Simulation summary

tetragonal Li2SrCoO4 (I-42m) by r²SCAN+U -> field gradient Vzz (O) 3.80 ×10²¹ V/m², field gradient's asymmetry (O) 0.05, quadrupole coupling size (O) 2.35 MHz, highest NQR line (O) 0.706 MHz
cubic LiMg2Rh (Fm-3m) by r2SCAN meta-GGA -> formation energy -0.36 eV/atom
cubic ScCo4Al (F-43m) by r2SCAN meta-GGA -> electrons per atom (filled shells, Sc 3d) 2.1, band centre from the Fermi level (filled shells, Sc 3d) -2.46 eV, electrons per atom (filled shells, Co 3d) 7.8, band centre from the Fermi level (filled shells, Co 3d) -2.75 eV, electrons per atom (filled shells, Al 3p) 2.6, band centre from the Fermi level (filled shells, Al 3p) -3.58 eV
rhombohedral BaMg2In4Al (R-3m) by r2SCAN meta-GGA -> resistivity times mean free path along worst axis 51.0 ×10⁻¹⁶ Ω m²